Computed values

Within r2SCAN, the (100) facet of C15 CaPt₂ (top layer a half layer of Ca, then 2 Pt) is found to have a perpendicular relaxation of the outermost calcium atoms away from the slab's central plane of -0.19 Å.
The (10-10) facet of KNbS₂ (P6₃/mmc, #194) (top layer S, then KNb) was studied in r2SCAN, where its perpendicular relaxation of the outermost sulfur atoms away from the slab's central plane equals -0.13 Å.